First-principles data

YInSe2 (space group R3m), neutral In on the Se site (InSe) (3-fold site), pure-element reservoirs, 28-atom supercell by MS-PBEl (remark: doubtful: it includes the strain energy of another functional's geometry) => energy of formation 3.65 eV
NbVGe2Sb2 (space group P4mm), Zr incorporated on the Nb sublattice (Zr_Nb), substitution level 1/4 by HSE06 (remark: doubtful: it includes the strain energy of another functional's geometry) => substitution energy -0.48 eV
NiCu5 (space group P-3m1), (11-20) surface plane, d_slab = 7.5 Å by HSE12s => average DOS within approximately ±0.2 eV of the Fermi level 0.304 states/eV per atom, spin polarization near the Fermi level -1.30 %, maximum atom-resolved spin moment 1.032 Bohr magnetons
MgY2Zn2Cd2 (space group C2/m) by PBEsol => average DOS within approximately ±0.4 eV of the Fermi level 0.593 states/eV per atom, arithmetic mean of the Voigt and Reuss shear moduli 29.27 GPa, Hill-averaged Young's modulus 76.53 GPa, ω_max(Γ) of the simulation cell 274.3 cm⁻¹, energy of mixing ΔE_mix (reference states: MgY2Zn4 and MgY2Cd4, both in space group C2/m) -2.381 meV/atom, Voigt-Reuss-Hill Poisson ratio ν_VRH 0.307
Co3Si (space group P63/mmc), In incorporated on the Co sublattice (InCo), substitution level 1/18 by LDA => average DOS within approximately ±0.4 eV of the Fermi level 1.362 states/eV per atom
Ca2CuGa3Al4 (space group P-4m2), neutral Ca vacancy, 30-atom cell by HISS => average DOS within approximately ±0.4 eV of the Fermi level 0.230 states/eV per atom
CaAu2Zn5 (space group Immm), neutral C at an interstitial site (C_i), pure-element reservoirs, 24-atom supercell by HSE06 (remark: doubtful: it includes the strain energy of another functional's geometry) => energy of formation 2.90 eV
MgCd3S3Se (space group P3m1), neutral S vacancy (site 1 of 3), 32-atom cell, from the pure elements by PET-OMat-S (machine-learned potential) => energy of formation 3.52 eV
BaRhPdBi2 (space group P-1), Sb substituting for Bi (5-fold site), 1 in 12 by PBEsol => average DOS within approximately ±0.4 eV of the Fermi level 0.588 states/eV per atom
Sc4AlN3 (space group P63/mmc) by MACE-MPA-0 (machine-learned potential) => elastic constant C44 80.66 GPa, Voigt-Reuss-Hill Poisson ratio ν_VRH 0.181
Cs2HgClBr3 (space group Immm) by PBEsol => electron effective mass 0.53 m₀
Ca2PdZn4Si3 (space group P-4m2), Au substituting for Zn (site 3 of 3), 1 in 12 by PBEsol (remark: doubtful: it relaxed to a cell whose proportions differ from the given one's by over 8%) => average DOS within approximately ±0.4 eV of the Fermi level 0.324 states/eV per atom